Crystal	Symmetry	Case	Functional	Remark	Energy of formation [eV]
Ba2GaNbO6	P4/mmm	Vac(Nb)^{0} center, vs. pure elements, 40 atoms/cell	r2SCAN+D3(BJ)	doubtful: it includes the strain energy of another functional's geometry	16.39
GeNbTe4	-	Vac(Te)^{0} center (next to 2 Nb and 3 Te) in a sheet, vs. pure elements, 36 atoms/cell	GGA-PBEsol	doubtful: the cells may differ in a second way, such as a distortion that only some of them made, so their differences needn't come from the stated change	0.98